Simulation summary

AlN, Pd-for-Al substitution (Pd_Al), charge -2, spin 1/2, about Cs symmetry, nucleus: Al with 4 N at 1.82 to 1.92 Å, 3.09 Å from the atom with the most spin
functional: HSE06
remark: the isotropic part lacks core polarization
principal ²⁷Al hyperfine value (smallest in size): -4.13 MHz
principal ²⁷Al hyperfine value (middle in size): -5.32 MHz
principal ²⁷Al hyperfine value (largest in size): -6.11 MHz